First-principles data

At the r2SCAN meta-GGA level, the (111) La4GeN2 surface (Cmcm) shows a surface energy per unit area of 0.69 J m-2.

At the r2SCAN meta-GGA level, the (001) Sr2AgO3 surface (Immm) shows a surface energy per unit area of 0.80 J m-2.

According to r2SCAN+rVV10, the (10-11) Ba2Ir surface (P63/mmc) (remark: perhaps lowered by a distortion) has a surface energy per unit area of 0.25 J m-2.

At the r2SCAN+rVV10 level, the (110) TbYAs2 surface (P4/mmm) shows a surface energy per unit area of 0.91 J m-2.

At the r2SCAN+rVV10 level, the (211) AgZnAuSiS4 surface (I-4) shows a surface energy per unit area of 0.50 J m-2.

According to r2SCAN+rVV10, the (10-13) LiBiTeI2 surface (P3m1) (remark: perhaps lowered by a distortion) has a surface energy per unit area of 0.27 J m-2.

At the r2SCAN+rVV10 level, the (110) surface of Tl2CdGeTe4 (I-42m) (remark: may be polar) shows a surface energy per unit area of 0.54 J m-2.

At the r2SCAN meta-GGA level, the (100) PZT 75/25 surface (Pm) (remark: may be polar) shows a surface energy per unit area of 1.06 J m-2.

At the r2SCAN meta-GGA level, the (103) Ru2AlSi surface (P4/mmm) shows a surface energy per unit area of 2.50 J m-2.

According to r2SCAN meta-GGA, the (010) MgNb2O4 surface (Pnnm) (remark: may be polar) has a surface energy per unit area of 1.97 J m-2.

At the r2SCAN+rVV10 level, the (10-13) SrMg2Se3 surface (P-3m1) shows a surface energy per unit area of 0.58 J m-2.

At the r2SCAN meta-GGA level, the (001) CoNiB surface (P4/mbm) shows a surface energy per unit area of 2.77 J m-2.

At the r2SCAN meta-GGA level, the (023) Hf2ZrN4 surface (Cmcm) shows a surface energy per unit area of 1.73 J m-2.

According to r2SCAN meta-GGA, the (221) SmCo2RuB2 surface (Cmmm) has a surface energy per unit area of 2.18 J m-2.

At the r2SCAN meta-GGA level, the (30-31) Pt3AgSn4 surface (P63/mmc) shows a surface energy per unit area of 1.07 J m-2.

At the r2SCAN meta-GGA level, the (001) V4O9 surface (C2/m) shows a surface energy per unit area of 0.27 J m-2.